According to PET-OMat-S+D3(BJ) (machine-learned potential), Cu2CdTiS2Se2 [Fmm2] (on the lattice of Cu2ZnTiS2Se2) (remark: without LO-TO splitting) has a top zone-centre optical mode of 440 cm⁻¹. At the r2SCAN level, F6IrZn [#148] (remark: without LO-TO splitting) shows a top zone-centre optical mode of 638 cm⁻¹. According to PBEsol, H6PdPt [#148] ((10-10) plane strained biaxially by +1.6%) (remark: without LO-TO splitting) has a top zone-centre optical mode of 1986 cm⁻¹. At the PET-OMAD-S (machine-learned potential) level, chalcopyrite Sb2SnZn (remark: without LO-TO splitting) shows a top zone-centre optical mode of 203 cm⁻¹.